Calculated properties

Q: What does HSE06@PBE give for W3MoO12 in Pmm2?
A: The calculated energy gap is 2.00 eV.

Task: estimate the GGA-PBE result for NiCu in Pmmn, orthorhombic ((001)-plane biaxial strain: +0.75%).
Answer: calculated energy gap 0.00 eV

Task: estimate the HSE03 result for trigonal potassium germanium fluoride (at the lattice parameters of K2IrF6).
Answer: calculated energy gap 8.20 eV

Task: estimate the HSEsol result for Ca2ZnH6 in I4/mmm.
Answer: calculated energy gap 1.55 eV

Task: estimate the HSE06+D3(BJ) result for cubic CsPbBr3 in Pm-3m.
Answer: calculated energy gap 2.40 eV

Q: What does RPBE give for MgMn2SbBi in P3m1, trigonal?
A: The calculated energy gap is 0.00 eV.

Q: What does HSE give for Li2MgC2O6 in R-3, rhombohedral?
A: The calculated energy gap is 6.54 eV.

Task: estimate the PBE0@PBE result for Zn8S7Se in P3m1 (+3% uniaxial strain along [0001]).
Answer: calculated energy gap 3.38 eV